DFT results

Formula  Case  Method  Remark  Result
bare TiN(100) slab  reaction [C4H9S]* + MoCp2H2 → H* + [C4H9S]MoH(C5H5)2 (MoCp2H2 = bis(cyclopentadienyl)dihydridomolybdenum) at a full inhibitor layer of butanethiol (bound by BuSH → C4H9S* + ½ H2; 5.6 per nm²), less one molecule per cell,, 1.78 nm² cell  optB88-vdW//r2SCAN+rVV10  not checked against measurements; a higher saddle may lie on the way; from a constrained structure, not a true saddle; the reference layer relaxed to a lower form  transition-state energy relative to the separated reactants 2.16 eV; surface reaction barrier starting from the adsorbed state 2.82 eV
amorphous HfO2 with 6.7 OH/nm²  reaction [C5H13O2Si]* + Ru(tmm)(CO)3 → [C5H13O2Si]Ru(tmm)(CO)2* + CO (Ru(tmm)(CO)3 = tricarbonyl(trimethylenemethane)ruthenium) at a full inhibitor layer of trimethoxy(propyl)silane (bound by Si(nPr)(OMe)3 + H* → SiC5H13O2* + CH4O; 2.5 per nm²), less one molecule per cell,, 1.19 nm² cell  HSE06-D3(BJ)//r2SCAN+rVV10  not checked against measurements; an unconfirmed saddle; one patch of a glass that a learned potential made  transition-state energy relative to the separated reactants 1.14 eV; surface reaction barrier starting from the adsorbed state 1.90 eV
clean Ru(0001)  reaction Hf(NMe2)4 → C8H23HfN4* + H* (by C-H scission; Hf(NMe2)4 = tetrakis(dimethylamido)hafnium) at a full inhibitor layer of CF3COOH (bound by CF3COOH → C2O2F3* + ½ H2; 6.3 per nm²), 1.57 nm² cell  optB88-vdW//r2SCAN+rVV10  not checked against measurements; a higher saddle may lie on the way; other bonds change too; the inhibitors move aside, over an unknown barrier  transition-state energy relative to the separated reactants 2.36 eV; ΔE‡ shift of the TS level by the inhibitor (inhibited − uninhibited, best site on each) 5.08 eV
clean W(110)  reaction [O]* + Hf(NMe2)4 → NMe2* + [O]Hf(NMe2)3 (Hf(NMe2)4 = tetrakis(dimethylamido)hafnium) at a full inhibitor layer of butanoic acid (bound by nPrCOOH → C4H7O* + O* + ½ H2; 4.0 per nm²), 1.48 nm² cell  rev-vdW-DF2//r2SCAN+rVV10  not checked against measurements; from a constrained structure, not a true saddle; the true top may be higher  transition-state energy relative to the separated reactants 1.43 eV; surface reaction barrier starting from the adsorbed state 2.21 eV
SiO2 glass  reaction Si-O + H2O → Si-OH + H-O of one molecule with one Si-O bond, at one 1.63 Å bond picked as typical, with the attacked Si bonded to 4 O, and the leaving O to 2 Si at an angle of 142° to the bond  r2SCAN+rVV10  barely checked against measurements; a learned potential made the glass; probably about 0.2 eV too low, to judge by coupled cluster on molecules  reaction barrier measured from the free molecule and the empty glass 1.23 eV; energy barrier relative to the most stable pre-reaction complex at the bond 1.70 eV
bare Cu(111)  reaction Ru(dmbd)(CO)3 → Ru(dmbd)(CO)2* + CO* (Ru(dmbd)(CO)3 = tricarbonyl(2,3-dimethylbutadiene)ruthenium) at a full inhibitor layer of acetylacetone (enol) (bound by Hacac → C5H7O2* + ½ H2; 2.7 per nm²), 1.48 nm² cell  optB88-vdW//r2SCAN+rVV10  not checked against measurements; the inhibitors move aside, over an unknown barrier  transition-state energy relative to the separated reactants 0.70 eV; surface reaction barrier starting from the adsorbed state 1.37 eV; final-state energy with products adsorbed, relative to reactants at infinite separation 0.62 eV
clean Mo(110)  reaction InMe3 → InMe2* + Me* (InMe3 = trimethylindium) at a full inhibitor layer of (dimethylamino)trimethylsilane (bound by SiMe3(NMe2) → SiC5H14N* + ½ H2; 2.0 per nm²), 1.54 nm² cell  optB88-vdW//r2SCAN+rVV10  not checked against measurements; the inhibitors move aside, over an unknown barrier; the top may be a constrained point on the way into the layer  transition-state energy relative to the separated reactants 0.35 eV
OH-covered wurtzite CoO(0001) (5.7 bridging OH/nm²) as a model for the native oxide on Co  reaction O-H* + HfCp(OMe)3 → O-Hf(OMe)3* + CpH (HfCp(OMe)3 = (cyclopentadienyl)trimethoxohafnium), 1.40 nm² cell  rev-vdW-DF2//r2SCAN+rVV10  r2SCAN+rVV10 missed its lab check on barriers; other bonds change too; this method nearly closes the oxide's gap  transition-state energy relative to the separated reactants -1.13 eV
a-Si3N4 with an areal density of 4.3 per nm² for NH2 and 4.3 per nm² for NH  reaction N-H* + HfCl4 → N-HfCl3* + HCl at a full inhibitor layer of butanal (bound by butanal → C4H8O*; 0.9 per nm²), 1.16 nm² cell  rev-vdW-DF2//r2SCAN+rVV10  not checked against measurements; from a constrained structure, not a true saddle; its edge-sharing tetrahedra may be unusually reactive; one patch of a glass that a learned potential made; the slab has a lower form  transition-state energy relative to the separated reactants -0.99 eV; surface reaction barrier starting from the adsorbed state 0.66 eV; ΔE‡ shift of the TS level by the inhibitor (inhibited − uninhibited, best site on each) 0.08 eV
amorphous TiO2 with 4.1 OH/nm²  reaction O-H* + Hf(NMe2)4 → O-Hf(NMe2)3* + HNMe2 (Hf(NMe2)4 = tetrakis(dimethylamido)hafnium) at a full inhibitor layer of acetylacetone (enol) (bound by Hacac + OH* → C5H7O2* + H2O; 2.0 per nm²), less one molecule per cell,, 1.46 nm² cell  optB88-vdW//r2SCAN+rVV10  not checked against measurements; one patch of a glass that a learned potential made  transition-state energy relative to the separated reactants -1.40 eV; surface reaction barrier starting from the adsorbed state 0.50 eV; ΔE‡ shift of the TS level by the inhibitor (inhibited − uninhibited, best site on each) 0.77 eV; final-state energy with products adsorbed, relative to reactants at infinite separation -2.59 eV; reaction energy between isolated reactants and isolated products -2.56 eV
amorphous Al2O3 with 7.2 OH/nm²  reaction O-H* + Mo(NtBu)2(NMe2)2 → O-Mo(NtBu)2(NMe2)* + HNMe2 (Mo(NtBu)2(NMe2)2 = bis(tert-butylimido)bis(dimethylamido)molybdenum) at a full inhibitor layer of ethanol (bound by EtOH + OH* → C2H5O* + H2O; 5.4 per nm²), less one molecule per cell,, 1.11 nm² cell  ωB97M-V//r2SCAN+rVV10  not checked against measurements; one patch of a glass that a learned potential made; the slab has a lower form; the top may be a constrained point on the way into the layer  transition-state energy relative to the separated reactants 1.14 eV; ΔE‡ shift of the TS level by the inhibitor (inhibited − uninhibited, best site on each) 2.39 eV
amorphous Ta2O5 with 4.7 OH/nm²  reaction O-H* + Hf(NMe2)4 → O-Hf(NMe2)3* + HNMe2 (Hf(NMe2)4 = tetrakis(dimethylamido)hafnium) at a full inhibitor layer of (dimethylamino)trimethylsilane (bound by SiMe3(NMe2) + H* → SiC3H9* + C2H7N; 3.9 per nm²), 1.27 nm² cell  rev-vdW-DF2//r2SCAN+rVV10  not checked against measurements; from a constrained structure, not a true saddle; one patch of a glass that a learned potential made; the slab has a lower form  transition-state energy relative to the separated reactants 4.98 eV; surface reaction barrier starting from the adsorbed state 5.60 eV
porous carbon-doped oxide (SiCOH) with a methyl-to-silicon ratio of 2:3 (Si27C18O45H54 supercell)  reaction Si-CH3 + HF → Si-F + CH4 of one molecule with one Si-CH3 bond, at one 1.84 Å bond picked for a low transition state, with the attacked Si bonded to O at 1.62, O at 1.62, O at 1.63 and C at 1.84 Å, and the leaving C to H at 1.09, H at 1.09, H at 1.10 and Si at 1.84 Å at angles of 110°, 111° and 111° to the bond  rev-vdW-DF2 on r2SCAN+rVV10 geometries  barely checked against measurements; the glass is a bond-switching model; probably about 0.2 eV too low, to judge by coupled cluster on molecules  reaction barrier measured from the free molecule and the empty glass 1.27 eV; energy barrier relative to the most stable pre-reaction complex at the bond 1.72 eV